## BaAg2Au4 (space group I4/mmm)
r²SCAN results
PDOS(E<sub>F</sub>) of barium 5d orbitals per eV per atom of Ba: 0.45
PDOS(E<sub>F</sub>) of silver 4d orbitals per eV per atom of Ag: 0.077
PDOS(E<sub>F</sub>) of gold 5d orbitals per eV per atom of Au: 0.066